formula  symmetry  system  method  remark  result  measured
HfAuAl  F-43m  -  HSE06  -  calculated band gap 1.04 eV  -
MnZn5  Cmmm  -  PBEsol  -  longitudinal speed of sound in a polycrystal 4.716 km/s; transverse speed of sound in a polycrystal 2.558 km/s; elastic Debye temperature 358.5 K  -
Sc3Y2N5 (scandium yttrium nitride)  I4/mmm, no. 139  -  LDA  -  volume 12.3 Å³/atom  -
Ca2Zn2SeS3  C2  -  r²SCAN  -  volume 23.1 Å³/atom  -
ordered Cd0.5Mg0.5S  Pmn2_1, no. 31  [001] axis strained by +2.4%, remaining dimensions unchanged  PBEsol  -  static permittivity 8.2  -
SrH2PbO2BrCl  Cm, no. 8  -  r²SCAN  -  lowest optical phonon at the zone centre (negative if imaginary) 51.50 cm⁻¹; mean electronic relative permittivity 3.530; long-wavelength refractive index (mean over directions) 1.879  -
BaAl2SiSn  P3m1, no. 156  -  r2SCAN+SOC  -  energy of formation -0.32 eV/atom  -
Ga2AlNSb2  Imm2, no. 44  -  r²SCAN  without LO-TO splitting  top optical phonon 541 cm-1  -
TiMoSi  P4/nmm  -  HSE06  -  energy of formation -0.54 eV/atom  -
Ca3Pt4Zn  I4/mmm  -  optPBE-vdW  -  density of states within about 0.2 eV of the Fermi level 0.381 states/eV per atom  -
intermetallic Pt2CoNi  C2/m, no. 12  -  SevenNet-l3i5 (machine-learned potential)  without LO-TO splitting  top optical phonon 265 cm-1  -
CuTi2As3 (copper titanium arsenide)  P-4m2, no. 115  -  PBEsol  without LO-TO splitting  top optical phonon 297 cm-1  -
intermetallic MnIrPtAl  F-43m, no. 216  -  r2SCAN+rVV10  -  energy of formation -0.80 eV/atom  -
Na2PdS2 (sodium palladium sulfide)  Immm, no. 71  -  r²SCAN  -  volume 19.7 Å³/atom  -
chalcopyrite CdGeP2  I-42d, no. 122  -  r2SCAN-L  -  energy of formation -0.15 eV/atom  formation enthalpy -97.2 kJ/mol
intermetallic Ca2ZnNi2  Immm, no. 71  (100) in-plane biaxial strain of +0.8%  r²SCAN  -  density of states within about 0.2 eV of the Fermi level 0.500 states/eV per atom; energy relative to the unstrained cell 0.659 meV/atom; mean in-plane stress, positive in tension 0.685 GPa  -
LiNbO3-type ZnTiO3  R3c, no. 161  -  PET-OMAD-S+D3(BJ) (machine-learned potential)  -  mean lattice thermal conductivity at 300 K 4.570 W/(m K); lattice thermal conductivity across the c axis at 300 K 4.295 W/(m K); lattice thermal conductivity along the c axis at 300 K 5.121 W/(m K); mean lattice thermal conductivity at 300 K with a single isotope of each element 4.603 W/(m K)  -
B5N2P2As  Imm2, no. 44  -  r2SCAN+D4  doubtful  static permittivity 11.8  -
Pd2CuZn  Cmmm  -  vdW-DF3-opt1  -  density of states within about 0.4 eV of the Fermi level 0.235 states/eV per atom  -
La2CoNiS6 (lanthanum cobalt nickel sulfide)  R-3, no. 148  -  optB88-vdW+SOC  -  density of states within about 0.2 eV of the Fermi level 0.597 states/eV per atom  -
SnTe (tin telluride)  Pnma, no. 62  2 GPa  r2SCAN+rVV10  -  longest distance from Sn to its first shell of neighbours 2.980 Å; change in volume -6.586 %  -
Lu3AlN (lutetium aluminum nitride)  Pm-3m, no. 221  -  PBEsol  -  density of states within about 0.2 eV of the Fermi level 0.365 states/eV per atom; shear modulus (Hill average) 80.92 GPa; Young's modulus (Hill average) 193.5 GPa; elastic constant C11 228.5 GPa; elastic constant C12 44.70 GPa; elastic constant C44 74.33 GPa  -
ordered In0.5Ga0.5BN2  I-42m, no. 121  -  HSE06  -  calculated band gap 3.30 eV  -
Rh5Pt  P4/mmm  -  HSE06  -  density of states within about 0.2 eV of the Fermi level 0.934 states/eV per atom  -
intermetallic LaMg  Cmcm, no. 63  -  HSE06  doubtful: it relaxed to a cell whose proportions differ from the given one's by over 8%  calculated band gap 0.00 eV  LaMg (Pm-3m): band gap 0 eV (a metal, no gap)
RbCl2F  P4/mmm  +0.5% uniaxial strain along [100]  BEEF-vdW  -  energy relative to the unstrained cell 0.015 meV/atom; uniaxial stress, positive in tension 0.122 GPa  -
Na2ScO6Br  R-3, no. 148  at the lattice parameters of Na2ScO6I  DD-r2SCANH  -  calculated smallest direct gap 3.501 eV  -
LuAg2Al  Fm-3m  -  HSE06  -  volume 19.2 Å³/atom  -
La3YAs4 (lanthanum yttrium arsenide)  Cmmm, no. 65  -  MACE-MPA-0 (machine-learned potential)  without LO-TO splitting  top optical phonon 172 cm-1  -
Ga3Al2As2Sb3  R3m  -  PBEsol  -  calculated smallest direct gap 0.183 eV  -
FrInO2 (francium indium oxide)  I-42d, no. 122  ε_[100] = +1%, uniaxial  HSE06  -  calculated band gap 3.06 eV  -
Ag2GaBS4  I-4, no. 82  -  PET-OMat-S (machine-learned potential)  -  energy of formation -0.38 eV/atom  -